Computed values

We ran HSE06 on r2SCAN geometries on an In atom (bonded to 6 O; 2.93 Å from the defect) at interstitial H (charge +1; as a hydroxyl; nearest metals Ga at 2.3 Å, In at 2.7 Å, In at 2.7 Å, In at 2.9 Å and In at 2.9 Å) in amorphous InGaZnO_x (In/Ga/Zn molar ratio 3/1/2) (remark: such values missed their lab check, which had only other elements; a learned potential made the glass; includes a lasting rearrangement of the glass) and found that its ¹¹⁵In NQCC (C_Q) is -212 MHz.
We ran rev-vdW-DF2 on WO₂Cl₂* → WO₂Cl* + Cl* on the Si-terminated tetragonal WSi₂(112) surface with 4.0 N(CH₃)₂/nm² preadsorbed (surface cell area 1.24 nm²) (remark: the saddle has no imaginary mode on a rigid slab; the surface itself rearranges; the layer rearranges into a higher form than its reference, and a lower one may exist) and found that its transition-state W–Cl bond length for the bond being broken is 3.60 Å, its transition-state net Bader charge of the adsorbate is -2.47 e and its zero-point energy correction to the forward activation energy is -0.02 eV.
When Hf₀.₅Zr₀.₅O₂ (tetragonal, P42/nmc, (100) orientation) between the N-terminated (111) faces of two TiN electrodes shorted together (8 cation planes thick, ordered alloy, clamped to the polar phase's lattice, pseudocubic indices, fourfold axis in the plane along the polar phase's long axis, rock-salt TiN strained to fit the film, abrupt single-domain model, at the narrower of its two interfaces) is calculated with r2SCAN+rVV10 (remark: not checked against measurements; the film didn't stay uniform, so its phase and any polarization are only the starting ones; an electrode reconstructed; the film reconstructed here), the number of contacts from film O to electrode Ti, normalized by interface area is 8.8 per nm², the closest O(film)···Ti(electrode) contact is 2.05 Å, the interatomic distance averaged over O(film)···Ti(electrode) contacts is 2.14 Å, the number of contacts from film Hf to electrode N, normalized by interface area is 3.8 per nm², the closest Hf(film)···N(electrode) contact is 2.21 Å and the interatomic distance averaged over Hf(film)···N(electrode) contacts is 2.27 Å.
When a Cl atom (in Cl2OS; bonded to S; Cl-S 2.43 Å) of reacted SOCl2 (turned into CH3Cl2OS (with CH3 from the slab, on Si)) on α-cristobalite SiO2(101) with 2.4 OSiMe3 and 2.4 OH per nm² (coverage 0.61 per nm²) is calculated with HSE06 ΔSCF on r2SCAN+rVV10 geometries (remark: its lab check passed, but had no case like this; one of several forms of this termination; other products may be lower), the Cl 2p3/2 BE (vs. E_vac of the adsorbate-free surface, one-point calibration to experiment) is 201.91 eV.
When the etch step *Ta + *OH + HF(g) + HF(g) → *Ta-F + HF(g) + H2O(g) (HF turning OH into H2O, with a second HF as the proton's relay) on a-Ta₂O₅ with 4.7 surface OH sites per nm² (at a site with one Ta that starts bonded to O at 1.88, O at 1.89, O at 1.90, O at 1.91 and O at 2.05 Å, 1.27 nm² cell) is calculated with rev-vdW-DF2//r2SCAN+rVV10 (remark: not checked against measurements; a barrierless path may exist; a higher saddle may lie on the way; a lower path may exist; one patch of a glass that a learned potential made; the surface is metastable, as it has a lower form), the activation energy from the adsorbed state is 0.49 eV, the ΔE‡ measured from the separated reactants is -0.86 eV, the transition-state energy relative to the adsorbed products is 0.74 eV and the largest forward energy span between any two states of the reaction profile, including desorption is 1.19 eV.
When the aqueous cleavage of the Si-N bond of Si(OH)F2-NHSiH3 (a cluster model of silicon nitride) by F⁻ with NH4⁺ (3 further explicit waters, etchant at 1 mol/L, its parts already together, associative path) is calculated with PBE0-D3(BJ)/SMD//B3LYP-D4 (remark: this method missed its lab check; ωB97M-V's Si-N barriers are far below those from measured etch rates), the Gibbs free energy barrier at 25 °C (largest rise from the reactants or any preceding minimum) is 39.0 kJ mol⁻¹ and the log10(k_Eyring/s⁻¹) per bond at 25 °C with 1 mol/L pre-associated etchant is 6.0.
We ran optB86b-vdW on r2SCAN geometries on vacancy-mediated migration of Os in cubic HfN (#225) (substitutional on the Hf site, paired with a Hf vacancy, chemical potentials limited by the elemental phases or spontaneous vacancy formation, competing compounds neglected) (remark: the same calculation in r2SCAN missed its lab check; diffusion in real samples may be far faster) and found that its activation energy of diffusion with equilibrium vacancies, Hf-rich is 4.26 eV and its activation energy of diffusion with equilibrium vacancies, N-rich is 2.60 eV.
When a Ga atom (bonded to 4 O at 1.81 to 1.90 Å) in a-GaZnO (Ga:Zn = 1:5) (melt-quench model no. 7, without defects) is calculated with r2SCAN meta-GGA (remark: such values missed their lab check; a learned potential made the glass), the ⁷¹Ga QCC (C_Q) is -9.8 MHz and the asymmetry parameter of the nuclear quadrupole interaction is 0.30.
We ran PBEsol on HSE06 geometries on the Be-vacancy pair (Be_Ga–V_Ga) in monoclinic Ga₂O₃ (charge -1, spin 1/2, on the Ga site with 4 O at a mean 1.84 Å and the Ga site with 6 O at a mean 2.00 Å, about C1 symmetry, nucleus: Ga with 5 O at 1.87 to 1.99 Å, part of the defect, 3.3 Å from the atom with the most spin) (remark: this charge is never the stable one; the ground state is unsure; the isotropic part lacks core polarization) and found that its ⁶⁹Ga isotropic hyperfine coupling is -6.45 MHz and its Ga-69 dipolar hyperfine constant A_dip (A∥ = A_iso + 2A_dip) is 0.27 MHz.
We ran r2SCAN on HSE06 geometries on the Al-F pair (Al_Si–F_O) in zircon-type HfSiO₄ (charge -1, spin 1/2, about Cs symmetry, nucleus: Hf with 7 O at 2.14 to 2.32 Å and 1 F at 2.23 Å, with the most spin) (remark: this charge is never the stable one) and found that its site spin magnetisation (Voronoi-cell integration) is 0.584 electrons.
When the band of the umbrella of CH3 bonded to Si (3 modes per cell) at the reacting site after the step SiMe3(NMe2) → SiMe3* + NMe2* on uncovered InP(110) (cell area 1.5 nm²) is calculated with DFT (PBEsol) (remark: not checked against measurements; the product may have lower forms), the out-of-plane IR intensity per cell is 8.0 km/mol.
We ran transition-state theory on r2SCAN+rVV10 with RPBE's prefactor on a single Ir adatom at an A step (with a square microfacet) of fcc Co(111) (remark: this method missed its lab check on barriers; only a scale, as the barrier is under 3 kT) and found that its single-path rate of terrace migration by hopping at 25 °C is 4e+11 s⁻¹, its single-path rate of terrace migration by hopping at 100 °C is 5.4e+11 s⁻¹, its single-path rate of terrace migration by hopping at 250 °C is 7.8e+11 s⁻¹ and its single-path rate of terrace migration by hopping at 400 °C is 9.4e+11 s⁻¹.
When the gas-phase dissociative electron attachment e⁻ + La(NEtMe)2(OH) → La(NEtMe)2 + OH⁻ is calculated with ωB97M-V//ωB97X-D3(BJ) (remark: not checked against measurements), the thermodynamic energy threshold E_thr at 0 K is 3.64 eV.
When a Hf atom (in C8H21HfO4; bonded to 4 O, and to 3 Ru of the surface) of reacted Hf(OEt)4 (turned into C8H21HfO4 (with H from the slab, on Ru)) on Ru(0001) with 1 ML of H in fcc sites (adsorbed at a surface density of 0.63 × 10¹⁴ per cm²) is calculated with r2SCAN on r2SCAN+rVV10 geometries (remark: other products may be lower), the atoms-in-molecules (AIM) charge on Hf in the ground state is 2.41 e, the Bader charge of Hf with the core hole (hole charge included) is 2.33 e and the adsorbate Bader electron gain in the core-hole state (overstates charge transfer) is 0.75.
When CNH2 adsorbed on Mo/Si-terminated tetragonal MoSi2(110) is calculated with rev-vdW-DF2 (remark: this method missed its lab check), the ΔE_form with CH₄, NH₃ and H₂ gases as the energy reference is 0.77 eV.
We ran RPBE on rescaled rev-vdW-DF2 geometries on Sb in place of one Si atom 0.7 Å below the Si/Ti-terminated TiSi(210) surface (axes b < c < a) (remark: the same calculation in rev-vdW-DF2 missed its lab check on pure metals) and found that its E_form(Sb_Si) with respect to SbH₃(g) − 3/2 H₂(g) and solid Si is -0.38 eV and its segregation energy relative to the equivalent site 5.0 Å below the surface (negative if this site is favored) is -1.30 eV.